reaction Al(N(CH3)2)2(CH3O)* → Al(N(CH3)2)(CH3O)* + N(CH3)2* on Al-terminated Al3Ta(110)
functional: harmonic transition-state theory on optB88-vdW//rev-vdW-DF2
remark: the same calculation in rev-vdW-DF2 missed its lab check on barriers
log₁₀ of the forward rate constant k_f (s⁻¹) at 200 °C: 4.6
log₁₀ of the forward rate constant k_f (s⁻¹) at 300 °C: 6.3
log₁₀ of the forward rate constant k_f (s⁻¹) at 400 °C: 7.5
300 °C reverse rate constant per site at unit coverages, log10(k/s⁻¹): 9.9
log10 γ at 300 °C, γ = reaction probability per gas-surface collision: 0.0

CHCHCCHCH(a) → CHCHCCHC(a) + H(a) step on the C49-TiSi₂(021) slab terminated by Si (bulk cell with a < c < b)
functional: harmonic transition-state theory on RPBE//rev-vdW-DF2
log₁₀ of the forward rate constant k_f (s⁻¹) at 200 °C: 6.0
log₁₀ of the forward rate constant k_f (s⁻¹) at 300 °C: 7.3
log₁₀ of the forward rate constant k_f (s⁻¹) at 400 °C: 8.2
300 °C reverse rate constant per site at unit coverages, log10(k/s⁻¹): 9.4

surface reaction Mo(N(CH₃)₂)(NH)(ads) → Mo(NH)(ads) + N(CH₃)₂(ads) on Mo/N-terminated β-Mo₂N(001)
functional: harmonic transition-state theory on optB88-vdW//rev-vdW-DF2
remark: the same calculation in rev-vdW-DF2 missed its lab check on barriers
log₁₀ of the forward rate constant k_f (s⁻¹) at 200 °C: -4.7
log₁₀ of the forward rate constant k_f (s⁻¹) at 300 °C: -1.7
log₁₀ of the forward rate constant k_f (s⁻¹) at 400 °C: 0.5

elementary step cyclo[C(CH(CH₂)₂)CHCC(CH₃)(O)CHCH]* + O* -> cyclo[C(CH(CH₂)₂)CCHC(CH₃)(O)CCH]* + OH* on the Ru(10-15) surface
functional: harmonic transition-state theory on RPBE//rev-vdW-DF2
log10(k_f/s⁻¹) at 200 °C, per site at unit coverages: -1.5
log10(k_f/s⁻¹) at 300 °C, per site at unit coverages: 1.0
log10(k_f/s⁻¹) at 400 °C, per site at unit coverages: 2.8
300 °C reverse rate constant per site at unit coverages, log10(k/s⁻¹): 3.5

cyclo[CH₂CH₂CH₂CH₂CH₂CH₂](ads) → cyclo[CH₂CH₂CH₂CH₂CH₂CH](ads) + H(ads) over Si-terminated Mo₅Si₃ (110)
functional: harmonic transition-state theory on r2SCAN+rVV10//rev-vdW-DF2
remark: the same calculation in rev-vdW-DF2 missed its lab check on barriers; no saddle was found on the path
log₁₀ of the forward rate constant k_f (s⁻¹) at 200 °C: 2.0
log₁₀ of the forward rate constant k_f (s⁻¹) at 300 °C: 3.9
log₁₀ of the forward rate constant k_f (s⁻¹) at 400 °C: 5.2
300 °C reverse rate constant per site at unit coverages, log10(k/s⁻¹): 2.1
log10 γ at 300 °C, γ = reaction probability per gas-surface collision: -7.1

decomposition of chemisorbed or physisorbed AlF₃ to surface-bound AlF₂ and F on Al/Rh-terminated RhAl(110)
functional: harmonic transition-state theory on RPBE//rev-vdW-DF2
log₁₀ of the forward rate constant k_f (s⁻¹) at 200 °C: 6.9
log₁₀ of the forward rate constant k_f (s⁻¹) at 300 °C: 8.0
log₁₀ of the forward rate constant k_f (s⁻¹) at 400 °C: 8.8
300 °C reverse rate constant per site at unit coverages, log10(k/s⁻¹): 11.1
log10 γ at 300 °C, γ = reaction probability per gas-surface collision: 0.0

CCHCH₂CCCHCHC(ads) → CCHCHCCCH₂CC(ads) + H(ads) on the Ir(211) surface
functional: harmonic transition-state theory on r2SCAN+rVV10//rev-vdW-DF2
remark: the same calculation in rev-vdW-DF2 missed its lab check on barriers
log₁₀ of the forward rate constant k_f (s⁻¹) at 200 °C: 3.1
log₁₀ of the forward rate constant k_f (s⁻¹) at 300 °C: 5.1
log₁₀ of the forward rate constant k_f (s⁻¹) at 400 °C: 6.5
300 °C reverse rate constant per site at unit coverages, log10(k/s⁻¹): 4.5

the reaction NiO(Me-amd)* → Ni(Me-amd)* + O* on Ni(111), Me-amd: N,N'-dimethylacetamidinate
functional: harmonic transition-state theory on r2SCAN+rVV10//rev-vdW-DF2
remark: the same calculation in rev-vdW-DF2 missed its lab check on barriers
log₁₀ of the forward rate constant k_f (s⁻¹) at 200 °C: 8.3
log₁₀ of the forward rate constant k_f (s⁻¹) at 300 °C: 9.1
log₁₀ of the forward rate constant k_f (s⁻¹) at 400 °C: 9.7
300 °C reverse rate constant per site at unit coverages, log10(k/s⁻¹): 11.6

SiCl₂CH₃* decomposition to CH₃* + SiCl₂* on an Ni-terminated δ-Ni₂Si(100) slab with axes labelled so that b < a < c
functional: harmonic transition-state theory on RPBE//rev-vdW-DF2
log₁₀ of the forward rate constant k_f (s⁻¹) at 200 °C: 3.9
log₁₀ of the forward rate constant k_f (s⁻¹) at 300 °C: 5.4
log₁₀ of the forward rate constant k_f (s⁻¹) at 400 °C: 6.5
300 °C reverse rate constant per site at unit coverages, log10(k/s⁻¹): 10.3

the reaction SiOH* → OH* + Si* on Mo(111)
functional: harmonic transition-state theory on r2SCAN+rVV10//rev-vdW-DF2
remark: the same calculation in rev-vdW-DF2 missed its lab check on barriers
log₁₀ of the forward rate constant k_f (s⁻¹) at 200 °C: 10.0
log₁₀ of the forward rate constant k_f (s⁻¹) at 300 °C: 10.6
log₁₀ of the forward rate constant k_f (s⁻¹) at 400 °C: 10.9
300 °C reverse rate constant per site at unit coverages, log10(k/s⁻¹): 5.4

decomposition of chemisorbed or physisorbed OSiO to surface-bound SiO and O on Al/Sc-terminated Al₃Sc(111)
functional: harmonic transition-state theory on r2SCAN+rVV10//rev-vdW-DF2
remark: the same calculation in rev-vdW-DF2 missed its lab check on barriers
log₁₀ of the forward rate constant k_f (s⁻¹) at 200 °C: 9.3
log₁₀ of the forward rate constant k_f (s⁻¹) at 300 °C: 9.9
log₁₀ of the forward rate constant k_f (s⁻¹) at 400 °C: 10.2
300 °C reverse rate constant per site at unit coverages, log10(k/s⁻¹): 7.9

cleavage of fluorine from surface-bound SiClF, with SiCl and F both staying adsorbed, on TaSi₂(10-12) terminated by silicon
functional: harmonic transition-state theory on r2SCAN+rVV10//rev-vdW-DF2
remark: the same calculation in rev-vdW-DF2 missed its lab check on barriers; the surface itself rearranges
log₁₀ of the forward rate constant k_f (s⁻¹) at 200 °C: 8.0
log₁₀ of the forward rate constant k_f (s⁻¹) at 300 °C: 8.7
log₁₀ of the forward rate constant k_f (s⁻¹) at 400 °C: 9.2
300 °C reverse rate constant per site at unit coverages, log10(k/s⁻¹): 6.5

reaction CH₂CHCHCH* + O* → CH₂CHCHC* + OH* on the Rh(111) surface
functional: harmonic transition-state theory on r2SCAN+rVV10//rev-vdW-DF2
remark: the same calculation in rev-vdW-DF2 missed its lab check on barriers; the slab's lower magnetic state isn't used
log10(k_f/s⁻¹) at 200 °C, per site at unit coverages: 0.7
log10(k_f/s⁻¹) at 300 °C, per site at unit coverages: 2.9
log10(k_f/s⁻¹) at 400 °C, per site at unit coverages: 4.5
300 °C reverse rate constant per site at unit coverages, log10(k/s⁻¹): 2.6

BC(a) → B(a) + C(a) step on the RuAl(100) slab terminated by Al
functional: harmonic transition-state theory on RPBE//rev-vdW-DF2
log₁₀ of the forward rate constant k_f (s⁻¹) at 200 °C: -7.6
log₁₀ of the forward rate constant k_f (s⁻¹) at 300 °C: -4.0
log₁₀ of the forward rate constant k_f (s⁻¹) at 400 °C: -1.5
300 °C reverse rate constant per site at unit coverages, log10(k/s⁻¹): 6.8

surface reaction Al(N(CH₃)₂)2(acac)(ads) → Al(N(CH₃)₂)(acac)(ads) + N(CH₃)₂(ads) on Al/Co-terminated CoAl(110), acac: acetylacetonate
functional: harmonic transition-state theory on optB88-vdW//rev-vdW-DF2
remark: the same calculation in rev-vdW-DF2 missed its lab check on barriers; the program warned about an electronic state
log₁₀ of the forward rate constant k_f (s⁻¹) at 200 °C: 3.7
log₁₀ of the forward rate constant k_f (s⁻¹) at 300 °C: 5.5
log₁₀ of the forward rate constant k_f (s⁻¹) at 400 °C: 6.7
300 °C reverse rate constant per site at unit coverages, log10(k/s⁻¹): 1.6
log10 γ at 300 °C, γ = reaction probability per gas-surface collision: 0.0

cleavage of hydrogen from surface-bound Ni(CH₂CHCH₂)₂, with Ni(CH₂CHCH₂)(CH₂CCH₂) and H both staying adsorbed, on NiSi₂(111) terminated by silicon
functional: harmonic transition-state theory on RPBE//rev-vdW-DF2
remark: the barrier may be too low, as DFT didn't follow the whole path
log₁₀ of the forward rate constant k_f (s⁻¹) at 200 °C: -0.1
log₁₀ of the forward rate constant k_f (s⁻¹) at 300 °C: 2.3
log₁₀ of the forward rate constant k_f (s⁻¹) at 400 °C: 4.0
300 °C reverse rate constant per site at unit coverages, log10(k/s⁻¹): 4.4
log10 γ at 300 °C, γ = reaction probability per gas-surface collision: -3.0

cleavage of hydrogen from surface-bound CH₃, with CH₂ and H both staying adsorbed, on Al₃Ti(110) terminated by aluminum
functional: harmonic transition-state theory on r2SCAN+rVV10//rev-vdW-DF2
remark: the same calculation in rev-vdW-DF2 missed its lab check on barriers
log₁₀ of the forward rate constant k_f (s⁻¹) at 200 °C: 3.6
log₁₀ of the forward rate constant k_f (s⁻¹) at 300 °C: 5.0
log₁₀ of the forward rate constant k_f (s⁻¹) at 400 °C: 6.0
300 °C reverse rate constant per site at unit coverages, log10(k/s⁻¹): 6.3

the reaction CO2* → CO* + O* on Ru/Si-terminated CsCl-type RuSi(110)
functional: harmonic transition-state theory on optB88-vdW//rev-vdW-DF2
remark: the same calculation in rev-vdW-DF2 missed its lab check on barriers
log₁₀ of the forward rate constant k_f (s⁻¹) at 200 °C: 7.9
log₁₀ of the forward rate constant k_f (s⁻¹) at 300 °C: 8.3
log₁₀ of the forward rate constant k_f (s⁻¹) at 400 °C: 8.6
300 °C reverse rate constant per site at unit coverages, log10(k/s⁻¹): 0.7
log10 γ at 300 °C, γ = reaction probability per gas-surface collision: -3.8

the reaction C2H2* → CHC* + H* on W(110)
functional: harmonic transition-state theory on r2SCAN+rVV10//rev-vdW-DF2
remark: the same calculation in rev-vdW-DF2 missed its lab check on barriers
log₁₀ of the forward rate constant k_f (s⁻¹) at 200 °C: 1.9
log₁₀ of the forward rate constant k_f (s⁻¹) at 300 °C: 3.9
log₁₀ of the forward rate constant k_f (s⁻¹) at 400 °C: 5.4
300 °C reverse rate constant per site at unit coverages, log10(k/s⁻¹): 2.1
log10 γ at 300 °C, γ = reaction probability per gas-surface collision: 0.0

the reaction CH3C(CH2)CH2* → tmm* + H* on Si-terminated tetragonal WSi2(112), tmm: trimethylenemethane
functional: harmonic transition-state theory on r2SCAN+rVV10//rev-vdW-DF2
remark: the same calculation in rev-vdW-DF2 missed its lab check on barriers
log₁₀ of the forward rate constant k_f (s⁻¹) at 200 °C: 2.7
log₁₀ of the forward rate constant k_f (s⁻¹) at 300 °C: 4.5
log₁₀ of the forward rate constant k_f (s⁻¹) at 400 °C: 5.8
300 °C reverse rate constant per site at unit coverages, log10(k/s⁻¹): 0.8

reaction iPr-dad* → 2 CH3CH(CH3)NCH* on Ni/Si-terminated NiSi(111), iPr-dad: 1,4-diisopropyl-1,4-diazabutadiene
functional: harmonic transition-state theory on optB88-vdW//rev-vdW-DF2
remark: the same calculation in rev-vdW-DF2 missed its lab check on barriers; the surface itself rearranges; the barrier may be too low, as DFT didn't follow the whole path
log₁₀ of the forward rate constant k_f (s⁻¹) at 200 °C: 7.8
log₁₀ of the forward rate constant k_f (s⁻¹) at 300 °C: 8.9
log₁₀ of the forward rate constant k_f (s⁻¹) at 400 °C: 9.6

the reaction AlF2I* → AlFI* + F* on Al/Ir-terminated IrAl(110)
functional: harmonic transition-state theory on optB88-vdW//rev-vdW-DF2
remark: the same calculation in rev-vdW-DF2 missed its lab check on barriers; a pose with a barely broken bond is lower
log₁₀ of the forward rate constant k_f (s⁻¹) at 200 °C: 2.0
log₁₀ of the forward rate constant k_f (s⁻¹) at 300 °C: 3.8
log₁₀ of the forward rate constant k_f (s⁻¹) at 400 °C: 5.2

reaction AlH(CH3)2* → AlH(CH3)* + CH3* on Al/Ni-terminated NiAl(110) precovered with 8.5 CO per nm², 0.94 nm² of surface per periodic cell
functional: harmonic transition-state theory on RPBE//rev-vdW-DF2
remark: the reactant is unbound in this method, so this means little
log₁₀ of the forward rate constant k_f (s⁻¹) at 200 °C: 3.2
log₁₀ of the forward rate constant k_f (s⁻¹) at 300 °C: 4.8
log₁₀ of the forward rate constant k_f (s⁻¹) at 400 °C: 5.9

Ta(CH₃O)₂(NH)(ads) → Ta(CH₃O)(NH)(ads) + CH₃O(ads) on ε-TaN(10-11) (N termination)
functional: harmonic transition-state theory on rev-vdW-DF2
remark: this method missed its lab check on barriers; an earlier saddle may be higher
log₁₀ of the forward rate constant k_f (s⁻¹) at 200 °C: 1.0
log₁₀ of the forward rate constant k_f (s⁻¹) at 300 °C: 3.2
log₁₀ of the forward rate constant k_f (s⁻¹) at 400 °C: 4.7
300 °C reverse rate constant per site at unit coverages, log10(k/s⁻¹): 4.0

the reaction CH2CCH2* → CH2CCH* + H* on Si-terminated MnP-type RhSi(011) (axes b < a < c)
functional: harmonic transition-state theory on r2SCAN+rVV10//rev-vdW-DF2
remark: the same calculation in rev-vdW-DF2 missed its lab check on barriers
log₁₀ of the forward rate constant k_f (s⁻¹) at 200 °C: 3.1
log₁₀ of the forward rate constant k_f (s⁻¹) at 300 °C: 4.9
log₁₀ of the forward rate constant k_f (s⁻¹) at 400 °C: 6.1
300 °C reverse rate constant per site at unit coverages, log10(k/s⁻¹): 6.9
log10 γ at 300 °C, γ = reaction probability per gas-surface collision: 0.0

fragmentation of surface-bound CHOH into CH and OH adsorbates on ZrSi₂(021) (Si as the terminating layer, unit cell edges c < a < b)
functional: harmonic transition-state theory on RPBE//rev-vdW-DF2
log₁₀ of the forward rate constant k_f (s⁻¹) at 200 °C: 4.5
log₁₀ of the forward rate constant k_f (s⁻¹) at 300 °C: 6.0
log₁₀ of the forward rate constant k_f (s⁻¹) at 400 °C: 7.1
300 °C reverse rate constant per site at unit coverages, log10(k/s⁻¹): -12.0

cleavage of hydrogen from surface-bound SiH₃Cl, with SiH₂Cl and H both staying adsorbed, on Mo₃Si(110) terminated by silicon
functional: harmonic transition-state theory on rev-vdW-DF2
remark: this method missed its lab check on barriers
log₁₀ of the forward rate constant k_f (s⁻¹) at 200 °C: 10.6
log₁₀ of the forward rate constant k_f (s⁻¹) at 300 °C: 11.1
log₁₀ of the forward rate constant k_f (s⁻¹) at 400 °C: 11.5
log10 γ at 300 °C, γ = reaction probability per gas-surface collision: 0.0

the reaction MoO(OH)* → MoO2* + H* on Si-terminated hexagonal MoSi2(10-11)
functional: harmonic transition-state theory on RPBE//rev-vdW-DF2
log₁₀ of the forward rate constant k_f (s⁻¹) at 200 °C: 7.1
log₁₀ of the forward rate constant k_f (s⁻¹) at 300 °C: 8.1
log₁₀ of the forward rate constant k_f (s⁻¹) at 400 °C: 8.9
300 °C reverse rate constant per site at unit coverages, log10(k/s⁻¹): 4.6

CH₂(ads) → CH(ads) + H(ads) on the Co(0001) surface
functional: harmonic transition-state theory on optB88-vdW//rev-vdW-DF2
remark: the same calculation in rev-vdW-DF2 missed its lab check on barriers
log₁₀ of the forward rate constant k_f (s⁻¹) at 200 °C: 11.3
log₁₀ of the forward rate constant k_f (s⁻¹) at 300 °C: 11.6
log₁₀ of the forward rate constant k_f (s⁻¹) at 400 °C: 11.8
300 °C reverse rate constant per site at unit coverages, log10(k/s⁻¹): 8.2

Ti(C₂H₅)Br₃_ad → Ti(C₂H₄)Br₃_ad + H_ad on Al-terminated γ-TiAl (110)
functional: harmonic transition-state theory on rev-vdW-DF2
remark: this method missed its lab check on barriers; further bonds break past the saddle
log₁₀ of the forward rate constant k_f (s⁻¹) at 200 °C: 4.0
log₁₀ of the forward rate constant k_f (s⁻¹) at 300 °C: 5.6
log₁₀ of the forward rate constant k_f (s⁻¹) at 400 °C: 6.7
300 °C reverse rate constant per site at unit coverages, log10(k/s⁻¹): 5.5

decomposition of surface-bound CH₃N(CH₃)CH₂CHN(CH₃)CH₃ to surface-bound CH₃N(CH₃)CH₂CH and N(CH₃)₂ on silicon-terminated CoSi₂(111)
functional: harmonic transition-state theory on optB88-vdW//rev-vdW-DF2
remark: the same calculation in rev-vdW-DF2 missed its lab check on barriers
log₁₀ of the forward rate constant k_f (s⁻¹) at 200 °C: 8.4
log₁₀ of the forward rate constant k_f (s⁻¹) at 300 °C: 9.3
log₁₀ of the forward rate constant k_f (s⁻¹) at 400 °C: 10.0
300 °C reverse rate constant per site at unit coverages, log10(k/s⁻¹): -0.2

reaction Ti(N(CH3)2)2(NH2)* → Ti(HN(CH3)2)(N(CH3)2)(NH)* on N/Ti-terminated TiN(100)
functional: harmonic transition-state theory on RPBE//rev-vdW-DF2
log₁₀ of the forward rate constant k_f (s⁻¹) at 200 °C: 2.3
log₁₀ of the forward rate constant k_f (s⁻¹) at 300 °C: 4.2
log₁₀ of the forward rate constant k_f (s⁻¹) at 400 °C: 5.6
log10 of the reverse rate coefficient in s⁻¹ at 300 °C: 8.2